First-principles data

A vacancy of O next to interstitial H in HfZrO4 (Pc) (an ordered alloy) was studied in r²SCAN, where its binding energy of the complex (Vac_{O} (q = +2) + H_{i} (q = +1) ⇌ (Vac_{O}–H_{i}) (q = +3), isolated defects minus complex) equals -0.11 eV, its binding energy of the complex (Vac_{O} (q = 0) + H_{i} (q = -1) ⇌ (Vac_{O}–H_{i}) (q = -1), isolated defects minus complex) equals 0.82 eV, its binding energy of the complex (Vac_{O} (q = -1) + H_{i} (q = -1) ⇌ (Vac_{O}–H_{i}) (q = -2), isolated defects minus complex) equals 0.79 eV and its binding energy of the complex (Vac_{O} (q = -2) + H_{i} (q = -1) ⇌ (Vac_{O}–H_{i}) (q = -3), isolated defects minus complex) equals 0.65 eV.
A W–Zn defect pair (W_{In}–Zn_{Ga}) in GaInO4Zn (P2/m, #10) (ordered alloy structure) was studied in HSE06, where its binding energy of the complex (W_{In} (q = +2) + Zn_{Ga} (q = -1) ⇌ (W_{In}–Zn_{Ga}) (q = +1), isolated defects minus complex) equals 0.63 eV and its binding energy of the complex (W_{In} (q = +1) + Zn_{Ga} (q = -1) ⇌ (W_{In}–Zn_{Ga}) (q = 0), isolated defects minus complex) equals 0.32 eV.
Within HSE06, an Y–F defect pair (Y_{Hf}–F_{i}) in monoclinic HfO2 (remark: Y_Hf–F_i(0) can rearrange into a lower defect; the host may rearrange around Y_Hf–F_i(0); Y_Hf–F_i can rearrange into a lower defect; F_i(+1) can rearrange into a lower defect; F_i can rearrange into a lower defect) is found to have a binding energy of the complex (Y_{Hf} (q = -1) + F_{i} (q = +1) ⇌ (Y_{Hf}–F_{i}) (q = 0), isolated defects minus complex) of 0.84 eV.
Within HSE06, a vacancy of O next to a vacancy of O in monoclinic ZrO2 (P21/c) is found to have a binding energy of the complex (Fermi level at the host's own trapped hole's level, isolated defects minus complex) of -0.67 eV, a binding energy of the complex (E_F = E_v + E_g/2, isolated defects minus complex) of -0.67 eV, a binding energy of the complex (n-type limit, E_F = E_c, isolated defects minus complex) of 0.22 eV and a binding energy of the complex (neutral pair from neutral constituents, isolated defects minus complex) of 0.04 eV.
A Be–Li defect pair (Be_{Ga}–Li_{Ga}) in α-GaN was studied in HSE06 (remark: the host may rearrange around Be_Ga–Li_Ga(+1)), where its binding energy of the complex (Be_{Ga} (q = 0) + Li_{Ga} (q = +1) ⇌ (Be_{Ga}–Li_{Ga}) (q = +1), isolated defects minus complex) equals 1.27 eV.
Within HSE06, Cu on Zn's site next to Li on Zn's site in wurtzite ZnO (P63mc) (remark: Li_Zn probably holds its hole too weakly here) is found to have a binding energy of the complex (Cu_{Zn} (q = +1) + Li_{Zn} (q = -1) ⇌ (Cu_{Zn}–Li_{Zn}) (q = 0), isolated defects minus complex) of 0.57 eV and a binding energy of the complex (Cu_{Zn} (q = 0) + Li_{Zn} (q = -1) ⇌ (Cu_{Zn}–Li_{Zn}) (q = -1), isolated defects minus complex) of 0.07 eV.
Within r²SCAN, Mg replacing Si next to vanadium replacing Si in 4H-CSi is found to have a binding energy of the complex (Mg_{Si} (q = 0) + V_{Si} (q = +1) ⇌ (Mg_{Si}–V_{Si}) (q = +1), isolated defects minus complex) of 0.49 eV, a binding energy of the complex (Mg_{Si} (q = -1) + V_{Si} (q = +1) ⇌ (Mg_{Si}–V_{Si}) (q = 0), isolated defects minus complex) of 0.86 eV, a binding energy of the complex (Mg_{Si} (q = -1) + V_{Si} (q = 0) ⇌ (Mg_{Si}–V_{Si}) (q = -1), isolated defects minus complex) of 1.41 eV and a binding energy of the complex (Mg_{Si} (q = -2) + V_{Si} (q = 0) ⇌ (Mg_{Si}–V_{Si}) (q = -2), isolated defects minus complex) of 0.38 eV.
Within r²SCAN, a C–Cu defect pair (C_{O}–Cu_{i}) in quartz (O2Si) (P3221, #154) (remark: C_O–Cu_i(+3) may not be converged; the host may rearrange around C_O–Cu_i(+3)) is found to have a binding energy of the complex (C_{O} (q = +2) + Cu_{i} (q = +1) ⇌ (C_{O}–Cu_{i}) (q = +3), isolated defects minus complex) of -1.25 eV.
Within PBE0, a N–vacancy defect pair (N_{O}–Vac_{Al}) in alpha-Al2O3 (remark: N_O–v_Al(-4) may not be converged; N_O–v_Al can rearrange into a lower defect; v_Al can rearrange into a lower defect) is found to have a binding energy of the complex (N_{O} (q = -1) + Vac_{Al} (q = -3) ⇌ (N_{O}–Vac_{Al}) (q = -4), isolated defects minus complex) of -1.21 eV.
Ga on Si's site next to S on Si's site in diamond cubic Si (Fd-3m) was studied in r²SCAN, where its binding energy of the complex (Ga_{Si} (q = -1) + S_{Si} (q = +2) ⇌ (Ga_{Si}–S_{Si}) (q = +1), isolated defects minus complex) equals 1.46 eV and its binding energy of the complex (Ga_{Si} (q = -1) + S_{Si} (q = +1) ⇌ (Ga_{Si}–S_{Si}) (q = 0), isolated defects minus complex) equals 1.05 eV.
Within r²SCAN, a F–Hf defect pair (F_{O}–Hf_{Ga}) in monoclinic Ga2O3 is found to have a binding energy of the complex (F_{O} (q = +1) + Hf_{Ga} (q = +1) ⇌ (F_{O}–Hf_{Ga}) (q = +2), isolated defects minus complex) of -0.63 eV.
B on N's site next to a vacancy of N in h-BN (P63/mmc) was studied in PBE0 (remark: B_N–v_N(-1) has rearranged away from the named sites), where its binding energy of the complex (B_{N} (q = -1) + Vac_{N} (q = 0) ⇌ (B_{N}–Vac_{N}) (q = -1), isolated defects minus complex) equals 1.81 eV.
An Al–N defect pair (Al_{Y}–N_{O}) in bixbyite O3Y2 was studied in PBE0, where its binding energy of the complex (Al_{Y} (q = 0) + N_{O} (q = +4) ⇌ (Al_{Y}–N_{O}) (q = +4), isolated defects minus complex) equals 2.18 eV, its binding energy of the complex (Al_{Y} (q = 0) + N_{O} (q = +3) ⇌ (Al_{Y}–N_{O}) (q = +3), isolated defects minus complex) equals 2.33 eV, its binding energy of the complex (Al_{Y} (q = 0) + N_{O} (q = +2) ⇌ (Al_{Y}–N_{O}) (q = +2), isolated defects minus complex) equals 1.67 eV, its binding energy of the complex (Al_{Y} (q = 0) + N_{O} (q = 0) ⇌ (Al_{Y}–N_{O}) (q = 0), isolated defects minus complex) equals 0.63 eV and its binding energy of the complex (Al_{Y} (q = 0) + N_{O} (q = -1) ⇌ (Al_{Y}–N_{O}) (q = -1), isolated defects minus complex) equals 0.28 eV.
Within PBE0, a F–vacancy defect pair (F_{O}–Vac_{In}) in bixbyite In2O3 (Ia-3, #206) (remark: the host may rearrange around F_O–v_In(+1)) is found to have a binding energy of the complex (F_{O} (q = +1) + Vac_{In} (q = 0) ⇌ (F_{O}–Vac_{In}) (q = +1), isolated defects minus complex) of 0.84 eV.
Within HSE06, Sb on Sn's site next to Zn on Sn's site in rutile SnO2 (P42/mnm) is found to have a binding energy of the complex (E_F = E_v + E_g/2, isolated defects minus complex) of 1.01 eV, a binding energy of the complex (n-type limit, E_F = E_c, isolated defects minus complex) of 1.01 eV and a binding energy of the complex (neutral pair from neutral constituents, isolated defects minus complex) of 2.58 eV.
A Mg–vacancy defect pair (Mg_{In}–Vac_{In}) in zinc-blende InP was studied in HSE06 (remark: Mg_In–v_In can rearrange into a lower defect; v_In can rearrange into a lower defect), where its binding energy of the complex (n-type limit, E_F = E_c, isolated defects minus complex) equals -0.77 eV.